Simulation summary

zinc-blende SiGe (F-43m), Hg on Si's site, an ordered alloy, charge 0, spin 1, about C3v symmetry, nucleus: Si with 4 Ge at 2.36 to 2.41 Å, 2.36 Å from the atom with the most spin, mean of 3 alike
functional: DD-PBE0 on HSE06 geometries
remark: the ground state is unsure; the isotropic part lacks core polarization
isotropic ²⁹Si hyperfine coupling a: 2.80 MHz
axial ²⁹Si hyperfine coupling b (A∥ = a + 2b): -0.60 MHz

freestanding (-111)-oriented monoclinic ZrO2 (P21/c) thin film with a thickness of 6 cation layers, bare, doped with 2 N for O and 1 O vacancy per 44 Å² cell, dopants in the second cation layer
functional: r2SCAN+rVV10
remark: not checked against measurements; includes a move of the O vacancy to the surface
shortest distance from N to N: 3.36 Å
shortest distance from N to O vacancy: 3.00 Å
mean change in the bond vectors far from the dopants: 0.05 Å

gaseous Mg(SiMe3)Cl⁻, doublet, anion of: chloro(trimethylsilyl)magnesium
functional: ωB97X-D3(BJ)
Hirshfeld charge on the Mg atom: -0.04 e
Hirshfeld charge on the trimethylsilyl ligand: -0.46 e
Hirshfeld charge on the Cl atom: -0.50 e
Hirshfeld spin population on the Mg atom: 0.79
Hirshfeld spin population on the trimethylsilyl ligand: 0.16
Hirshfeld spin population on the Cl atom: 0.04

MoSi2 (I4/mmm), (001) cleavage through a layer of substitutional Zr on Mo sites, C11b structure with 2.44 Zr atoms per nm² (equivalently 1 per 4 2D primitive cells), neutral cell, separation between planes 1.33 Å apart, both cleavage faces terminated by Si
functional: PBEsol on rescaled r2SCAN geometries
remark: not checked against measurements
change in the relaxed work of separation per Zr atom (its segregation energy from the crystal to the new surface, negative if it embrittles): -1.59 eV
relative change in the relaxed work of separation (from the pure crystal's): -11.8 %
relaxed work of separation (both faces together): 4.65 J/m²

α-Al2O3, (Ga_Al–La_Al) defect complex, charge state +2, total spin 1, approximate point group C1
functional: PBEsol on HSE06 geometries
net spin on all the Al atoms: -0.01 electrons
net spin on all the Ga atoms: 0.00 electrons
net spin on all the La atoms: 0.06 electrons
net spin on all the O atoms: 1.95 electrons

InGaZnO4 (R3m) with P on 11.1% of the In sites (1.4×10²¹ cm⁻³), crystal with Ga and Zn in separate layers, periodic array of neutral dopants, at the undoped r2SCAN lattice, site symmetry m
functional: r2SCAN meta-GGA
remark: not checked against measurements; the cell's shape limits the site symmetry; another form is close in energy, and other methods may prefer it
mean nearest-neighbor distance of P: 2.236 Å
shortest nearest-neighbor distance of P: 1.691 Å
longest nearest-neighbor distance of P: 2.883 Å
displacement of P from the lattice site: 0.49 Å
mean nearest-neighbor distance of the replaced atom in the undoped host: 2.188 Å

α-cristobalite SiO2(101) with 4.9 single silanols per nm², band of the Si-O stretch of OH bonded to Si (mixed with the bend of OH bonded to Si; motion of the slab's own bonds; 5 modes per cell) at the reacting site before the step O-SiMe3* + SiCl4 → O-SiCl3* + SiMe3Cl (earlier: SiMe3(NMe2) binds at O-H and loses NMe2 as HNMe2), 1.6 nm² cell
functional: DFT (PBEsol)
mean length of the stretching bonds: 1.640 Å

Ca,W-codoped polar orthorhombic HfO2 (Pca2₁) with 6.25% Ca and 6.25% W on the cation sites, relaxed lattice parameters and positions (zero stress), one Hf28Ca2W2O64 SQS, no configurational averaging
functional: HSE06 hybrid DFT
mean static permittivity (at fixed strain): 22.7
static permittivity along the long axis a (at fixed strain): 19.4
static permittivity along b (at fixed strain): 24.8
static permittivity along the polar axis c (at fixed strain): 23.8